{"formula": "Cu2ZnO4", "sg": "R3m", "case": "neutral Cu vacancy (6-fold site), 28-atom cell, from the pure elements", "xc": "HSE06", "remark": "doubtful: it includes the strain energy of another functional's geometry", "E_form [eV]": 4.44}